When a (3 1 1) slab of cubic Ti8ON7 [Fm-3m, no. 225] (terminated by ON3 over Ti) is calculated with r²SCAN, the work function φ is 4.20 eV.
We ran r²SCAN on the (001) surface of V3Zn2 [I4/mmm] (ending in Zn over V and Zn) and found that its work function φ is 4.77 eV.
We ran r²SCAN on a (1 1 0) slab of tetragonal Rh5Mg2GeB2 [P4/mbm, no. 127] (terminated by Mg (out of MgRh2) over 2 Rh) and found that its work function φ is 4.28 eV.
We ran r²SCAN on a (1 0 1) slab of tetragonal AuCuHf2 [P4mm, no. 99] (terminated by Hf over Hf and Au) and found that its work function φ is 3.66 eV.
When a (10-11) slab of rhombohedral Mn3YBa4O12 [R-3m, no. 166] (terminated by Y over Ba) is calculated with r²SCAN, the work function φ is 1.63 eV.
We ran r²SCAN on a (0 0 1) slab of tetragonal CoFe7 [P4/mmm, no. 123] (terminated by 2 Fe over 2 Fe and FeCo) and found that its work function φ is 3.71 eV.
When a (1 0 1) slab of tetragonal AlPdNi4P [P4/mmm, no. 123] (terminated by half a layer of Pd over Ni) is calculated with r²SCAN, the work function φ is 4.36 eV.
We ran r²SCAN on a (1 1 1) slab of C15 Al2Y (terminated by Y over Al) and found that its work function φ is 3.23 eV.
We ran r²SCAN on a (1 0 0) slab of cubic Ga2Sc6O [Fm-3m, no. 225] (terminated by Sc2Ga2 over Sc4O) and found that its work function φ is 3.08 eV.
When a (0001) slab of hexagonal InAuYb [P-62m, no. 189] (terminated by Au2In3 over Yb3Au) is calculated with r²SCAN, the work function φ is 4.17 eV.
We ran r²SCAN on the (100) surface of Hf5AlSn2 [I4/mcm] (ending in Hf over Sn) and found that its work function φ is 4.30 eV.
When a (1 0 0) slab of monoclinic VSrOSe2 [C2/m, no. 12] (terminated by half a layer of Se over O) is calculated with r²SCAN, the work function φ is 4.53 eV.